First-principles data

## product complex of the gas-phase protolysis Ru(CH2CHCH2)2(cod) + CH3OH → Ru(CH2CHCH2)(CH3O)(cod) + CH3CHCH2, singlet; cod: 1,5-cyclooctadiene
ωB97X-D3(BJ) results
H-C bond distance (bond that forms during the reaction): 1.10 Å
Mayer bond order of the new H–C bond made by the reaction: 0.96